## amorphous SiO2 with 4.1 OH per nm², CF3COOH adsorbed, 1.45 nm² cell
transition-state theory on ωB97M-V//r2SCAN+rVV10 results
remark: not checked against measurements; one patch of a glass that a learned potential made; the slab has a lower form
Arrhenius Ea for molecular desorption at 250 °C: 0.88 eV
lg(k_des/s⁻¹), molecular desorption, T = 150 °C: 7.3
lg(k_des/s⁻¹), molecular desorption, T = 250 °C: 9.3
lg(k_des/s⁻¹), molecular desorption, T = 350 °C: 10.7
lg(k_des/s⁻¹), molecular desorption, T = 450 °C: 11.6